Calculations on NiSeS (P3m1) with r2SCAN+rVV10 yield an average volume of nickel atoms by Bader partitioning of 9.8 Å^3, an average volume of selenium atoms by Bader partitioning of 20.8 Å^3 and an average volume of sulfur atoms by Bader partitioning of 19.4 Å^3.
With r2SCAN+rVV10, we obtain for La4AsPTe2 (P2/m) a density of states at the Fermi level with spin-orbit coupling of 0.44 per eV per atom.
Calculations on Na₄SbO₅ (I4) with r2SCAN yield a CBM effective mass of 2.80 mₑ.
Calculations on BaLa4S5 (C2/m) with r2SCAN+rVV10 yield a shear modulus of 40.5 GPa, a tensile modulus of 103 GPa, a Poisson's ratio (μ) of 0.28, a ρ_calc of 5.37 g/cc, a B of 77.2 GPa and a universal anisotropic index of 2.0.
Calculations on YCo4Al (P-6m2) with r2SCAN yield a Re(ε) at 633 nm of -8.2 and an ε2 at 633 nm of 19.
With r2SCAN, we obtain for ScZr (Pmmn) a N(EF) of 1.35 per eV per atom.
Calculations on Cs2SrCaBr6 (Fm-3m) with r2SCAN+rVV10 yield an electron DOS effective mass of 0.36 mₑ, a conduction band effective density of states Nc at room temperature of 5.4e+18 per cm³, an energy distance from the lowest conduction band to the next of 0.36 eV, a hole effective mass mp* of 2.0 mₑ, a DOS effective mass m*_DOS (holes) of 7.6 mₑ and an effective valence band density of states (300 K) of 5.2e+20 per cm³.
Calculations on CuAu₂F₆ (C2/c) with r2SCAN yield a VB1–VB2 splitting in the spin channel of the VBM of 0.04 eV.